{"formula": "TaWSe3Te", "sg": "Imm2", "xc": "HSE06", "D(E) averaged from about 0.4 eV below to about 0.4 eV above EF [states/eV per atom]": 0.348}
{"formula": "ErMn2Si2", "sg": "I4/mmm, No. 139", "case": "La_Er center, 1 in 5", "xc": "PBEsol", "D(E) averaged from about 0.4 eV below to about 0.4 eV above EF [states/eV per atom]": 1.343, "spin polarisation in the vicinity of the Fermi level [%]": -59.47, "total spin magnetic moment of the cell [μB]": 28.06, "maximum site-projected spin moment [μB]": 2.586}
{"formula": "MgPd4Zn2Ga", "sg": "P4/mmm, No. 123", "case": "V_Zn× center (next to 4 Ga and 8 Pd), 32-atom cell", "xc": "HSE06", "D(E) averaged from about 0.4 eV below to about 0.4 eV above EF [states/eV per atom]": 0.234}
{"formula": "LaAu4Sb", "sg": "F-43m, No. 216", "case": "V_La× center, 24-atom cell", "xc": "MS0", "D(E) averaged from about 0.4 eV below to about 0.4 eV above EF [states/eV per atom]": 0.374}
{"formula": "Ru2B3", "sg": "P63/mmc", "case": "Bi substituting for Ru, 1 in 16", "xc": "PBEsol", "D(E) averaged from about 0.4 eV below to about 0.4 eV above EF [states/eV per atom]": 0.304}
{"formula": "Ni2Ge (dinickel germanide)", "sg": "P63/mmc, No. 194", "case": "Ta_Ge center, 8.33% Ta", "xc": "LDA", "D(E) averaged from about 0.4 eV below to about 0.4 eV above EF [states/eV per atom]": 0.569}
{"formula": "Nb3Mn2Ru", "sg": "P4/mmm", "case": "Hf substituting for Nb (next to 8 Mn and 6 Nb), 1 in 12", "xc": "HSE06", "D(E) averaged from about 0.4 eV below to about 0.4 eV above EF [states/eV per atom]": 0.335}
{"formula": "Hf2Ti3Rh", "sg": "R-3m, No. 166", "xc": "HSE06", "D(E) averaged from about 0.4 eV below to about 0.4 eV above EF [states/eV per atom]": 1.025}
{"formula": "Ga4NP2Sb", "sg": "Pmm2, No. 25", "xc": "HSE06", "D(E) averaged from about 0.4 eV below to about 0.4 eV above EF [states/eV per atom]": 0.070}
{"formula": "CoNiCr4S8", "sg": "I-4m2, No. 119", "case": "Ni_S× center (next to 1 Co and 3 Cr), 28-atom cell", "xc": "r²SCAN", "remark": "doubtful", "D(E) averaged from about 0.4 eV below to about 0.4 eV above EF [states/eV per atom]": 0.465, "spin polarisation in the vicinity of the Fermi level [%]": 27.21, "total spin magnetic moment of the cell [μB]": 22.38, "maximum site-projected spin moment [μB]": 3.019}
{"formula": "Ti2MoCo", "sg": "Fm-3m, No. 225", "case": "Sc_Ti center, 1 in 16", "xc": "PBEsol", "D(E) averaged from about 0.4 eV below to about 0.4 eV above EF [states/eV per atom]": 0.954}
{"formula": "Nb3WVC5", "sg": "R3m, No. 160", "case": "Nb_V× center, 40-atom cell", "xc": "r²SCAN+SOC", "D(E) averaged from about 0.4 eV below to about 0.4 eV above EF [states/eV per atom]": 0.403}
{"formula": "Fe7NiB4", "sg": "Amm2, No. 38", "xc": "r²SCAN+rVV10", "D(E) averaged from about 0.4 eV below to about 0.4 eV above EF [states/eV per atom]": 0.468, "spin polarisation in the vicinity of the Fermi level [%]": -46.36, "maximum site-projected spin moment [μB]": 2.655}
{"formula": "W2Mo7Pt3", "sg": "Pm", "case": "neutral Pt-on-Mo antisite (site 1 of 4), 24-atom cell", "xc": "r²SCAN", "D(E) averaged from about 0.4 eV below to about 0.4 eV above EF [states/eV per atom]": 0.712}
{"formula": "V7Sn", "sg": "I4/mmm, No. 139", "case": "Nb_V center (8-fold site), 1 in 28", "xc": "PBEsol", "D(E) averaged from about 0.4 eV below to about 0.4 eV above EF [states/eV per atom]": 1.206}
{"formula": "Mg2FeO4", "sg": "Fddd, No. 70", "case": "V_Mg× center, 28-atom cell", "xc": "MS1", "D(E) averaged from about 0.4 eV below to about 0.4 eV above EF [states/eV per atom]": 0.284, "spin polarisation in the vicinity of the Fermi level [%]": 19.86, "total spin magnetic moment of the cell [μB]": 12.21, "maximum site-projected spin moment [μB]": 3.302}
{"formula": "CaMnIn4Se8", "sg": "R3m, No. 160", "case": "S_Se center (next to 4 In), 1 in 16", "xc": "HSE06", "D(E) averaged from about 0.4 eV below to about 0.4 eV above EF [states/eV per atom]": 0.096, "spin polarisation in the vicinity of the Fermi level [%]": 94.09, "total spin magnetic moment of the cell [μB]": 9.973, "maximum site-projected spin moment [μB]": 4.574}
{"formula": "rock salt indium monotelluride", "case": "Sb_In center, 6.25% Sb", "xc": "r²SCAN-L", "remark": "doubtful: the k-mesh, or the interpolation on it, may be too coarse", "D(E) averaged from about 0.4 eV below to about 0.4 eV above EF [states/eV per atom]": 0.460}
{"formula": "La2PdCu3Ge4", "sg": "P-4m2, No. 115", "case": "Cu_La× center, 30-atom cell", "xc": "HISS", "D(E) averaged from about 0.4 eV below to about 0.4 eV above EF [states/eV per atom]": 0.343}
{"formula": "triclinic copper(II) tungstate", "case": "Cd_W center, 1 in 4", "xc": "PBEsol", "remark": "not the ground state; doubtful: the moment doesn't fit the electron count, so bands are partly filled on this k-mesh", "D(E) averaged from about 0.4 eV below to about 0.4 eV above EF [states/eV per atom]": 0.381, "spin polarisation in the vicinity of the Fermi level [%]": -5.17, "total spin magnetic moment of the cell [μB]": 1.835, "maximum site-projected spin moment [μB]": 0.796}
{"formula": "Ba3Pt7B2", "sg": "C2/m", "xc": "EV93", "D(E) averaged from about 0.4 eV below to about 0.4 eV above EF [states/eV per atom]": 0.281}
{"formula": "ZrI2Cl", "sg": "Amm2, No. 38", "case": "F_Cl center, 25% F", "xc": "rVV10", "D(E) averaged from about 0.4 eV below to about 0.4 eV above EF [states/eV per atom]": 0.600}
{"formula": "Ir5Rh4Co", "sg": "P4/mmm, No. 123", "case": "Ag_Ir center (site 2 of 3), 20% Ag", "xc": "r²SCAN", "D(E) averaged from about 0.4 eV below to about 0.4 eV above EF [states/eV per atom]": 1.047, "spin polarisation in the vicinity of the Fermi level [%]": -5.25, "total spin magnetic moment of the cell [μB]": 2.69, "maximum site-projected spin moment [μB]": 2.125}
{"formula": "Pt2Pd4B", "sg": "Fddd, No. 70", "xc": "BEEF-vdW", "D(E) averaged from about 0.4 eV below to about 0.4 eV above EF [states/eV per atom]": 0.973}
{"formula": "CaYNi2As2", "sg": "P63/mmc, No. 194", "xc": "PBEsol", "D(E) averaged from about 0.4 eV below to about 0.4 eV above EF [states/eV per atom]": 0.555}
{"formula": "In3AlAs4", "sg": "R-3m, No. 166", "xc": "LDA", "D(E) averaged from about 0.4 eV below to about 0.4 eV above EF [states/eV per atom]": 0.478}
{"formula": "MnCo2Ge", "sg": "Fm-3m", "xc": "HSE06", "D(E) averaged from about 0.4 eV below to about 0.4 eV above EF [states/eV per atom]": 0.479, "spin polarisation in the vicinity of the Fermi level [%]": -30.70, "maximum site-projected spin moment [μB]": 3.659, "lab value": "ordered moment 3.61 μB (for Mn, spin moment, neutron scattering)"}
{"formula": "BaSrPdAl", "sg": "R3m, No. 160", "case": "V_Pd× center, 28-atom cell", "xc": "EV93", "D(E) averaged from about 0.4 eV below to about 0.4 eV above EF [states/eV per atom]": 0.940}
{"formula": "ZrPtSe2Te2", "sg": "P3m1, No. 156", "case": "As_Se center (next to 3 Zr), 1 in 8", "xc": "LDA", "D(E) averaged from about 0.4 eV below to about 0.4 eV above EF [states/eV per atom]": 0.237}
{"formula": "TiSnPt2Se8", "sg": "P-1, No. 2", "case": "Cl_Se center (site 4 of 4), 1 in 16", "xc": "HSE06", "D(E) averaged from about 0.4 eV below to about 0.4 eV above EF [states/eV per atom]": 0.133}
{"formula": "AuBi2As", "sg": "R3m, No. 160", "case": "Ge_As center, 1 in 7", "xc": "PBEsol", "D(E) averaged from about 0.4 eV below to about 0.4 eV above EF [states/eV per atom]": 0.442}
{"formula": "ZrRuSb", "sg": "F-43m, No. 216", "case": "Ge_Sb center, 1 in 8", "xc": "HSE06", "D(E) averaged from about 0.4 eV below to about 0.4 eV above EF [states/eV per atom]": 0.954}